{"compound": "Ta10AgAu", "space_group": "C2/m", "method": "MACE-MPA-0 (machine-learned potential)", "lowest optical phonon at the zone centre (negative if imaginary) [cm⁻¹]": -42.02}
{"compound": "normal spinel MgAl2O4", "system": "+1.6% uniaxial strain along [110], other dimensions held", "method": "DFT-HSE06", "calculated smallest direct gap [eV]": 6.985}
{"compound": "Ba4SbI2Cl3", "space_group": "Cm", "method": "PBEsol0+SOC", "calculated band gap [eV]": 2.46}
{"compound": "Mg3RhGa2", "space_group": "Immm", "method": "DFT-PBEsol", "bulk modulus [GPa]": 71}
{"compound": "Cd4LaY", "space_group": "F-43m", "system": "on the lattice of Mg4LaY", "method": "DFT-HSE06", "density of states within about 0.2 eV of the Fermi level [states/eV per atom]": 0.645}
{"compound": "WTiS2Se2", "space_group": "P3m1", "method": "r2SCAN+D3(BJ)", "remark": "without LO-TO splitting", "highest zone-center phonon [cm-1]": 407}
{"compound": "Ag3Ga", "space_group": "Pm-3m", "system": "-0.8% biaxial strain in the (111) plane", "method": "DFT-HSE06", "lowest optical phonon at the zone centre (negative if imaginary) [cm⁻¹]": 84.99}
{"compound": "Li4AgAu3Te4", "space_group": "C2/m", "method": "DFT-PBEsol", "hole mass (harmonic mean over directions) [m_e]": 0.442, "shear modulus (Hill average) [GPa]": 8.02, "Young's modulus (Hill average) [GPa]": 21.69, "Poisson's ratio (Hill average)": 0.352, "longitudinal speed of sound in a polycrystal [km/s]": 2.258}